Simulation summary

Q: What does r2SCAN give for BaNiO3 in P6_3mc (+1.5% [11-20] uniaxial strain) (remark: doubtful)?
A: The strain energy E_s is 1.282 meV/atom and the uniaxial stress σ (positive in tension) is 2.045 GPa.

Q: What does PET-OMat-S (machine-learned potential) give for cubic BaF2 (+0.8% (110) biaxial strain)?
A: The strain energy E_s is 0.743 meV/atom and the average in-plane stress (tensile positive) is 0.703 GPa.

Task: estimate the MACE-MPA-0 (machine-learned potential) result for GdCuO2 in P63/mmc (-3% biaxial strain in the (0001) plane).
Answer: strain energy E_s 16.44 meV/atom and average in-plane stress (tensile positive) -5.466 GPa

Q: What does PBEsol give for RbTaF6 in Fm-3m (+2% [001] uniaxial strain, lateral dimensions fixed)?
A: The strain energy E_s is 0.931 meV/atom and the uniaxial stress σ (positive in tension) is 0.527 GPa.

Q: What does rVV10 give for InSe in C2/m (-1.5% [001] uniaxial strain) (remark: doubtful: it relaxed to a cell whose proportions differ from the given one's by over 8%)?
A: The strain energy E_s is 0.224 meV/atom and the uniaxial stress σ (positive in tension) is -0.175 GPa.

Q: What does PBEsol give for Ta2O5 in Pmmn (+1.5% [010] uniaxial strain)?
A: The strain energy E_s is 2.319 meV/atom and the uniaxial stress σ (positive in tension) is 3.637 GPa.

Task: estimate the PET-MAD-S 1.6 (machine-learned potential) result for Nb in Im-3m (-1.5% uniaxial strain along [001]).
Answer: strain energy E_s 1.117 meV/atom and uniaxial stress σ (positive in tension) -1.232 GPa

Task: estimate the HSE12 result for ZnSiAs2 in R3m (+2% biaxial strain in the (11-20) plane, other dimensions held).
Answer: strain energy E_s 8.440 meV/atom and average in-plane stress (tensile positive) 2.938 GPa